Crystal  Space group  Case  Functional  Remark  Result
CdV2O6  Amm2  -  SCAN  doubtful: it includes the strain energy of another functional's geometry  formation energy from the elements -2.23 eV/atom
molybdenum nitride (Mo3N2)  C2/c  neutral missing Mo atom (VMo), 30-atom host supercell  r²SCAN  -  mean outward displacement of first-shell atoms from the defect site 0.062 Å; maximum host-atom displacement Δr_max 0.100 Å
Cu2ZnSiS4  Pmn21  Ta substituting for Cu, 12.5% Ta  r²SCAN  -  net spin magnetisation per cell 1.926 μB; maximum spin magnetic moment on a single atom 0.784 μB
1T-PtSe2  P-3m1  Ti substituting for Pt, 1 in 9  rev-vdW-DF2  -  density of states within about 0.4 eV of the Fermi energy 0.286 states/eV per atom